Computed values

(101) surface of α-cristobalite SiO2 with a single-silanol density of 4.9 nm⁻², N atom (in C4H12NO3Si; bonded to 2 C and Si; accepting an H bond from O) of the adsorbed product of the step O-SiMe2(NMe2)* + O3 → O-SiMe(NMe2)(CH2-OOOH)* (earlier: SiMe2(NMe2)2 binds at O-H and loses NMe2 as HNMe2), areal coverage of 0.61 per square nanometer by HSE06 ΔSCF on r²SCAN+rVV10 geometries (remark: not checked against measurements; the product may have lower forms) → N 1s photoemission peak shift on the binding-energy scale, taking N coordinated to 2 C and one Si in vapor-phase SiMe2(NMe2)2 as zero 0.88 eV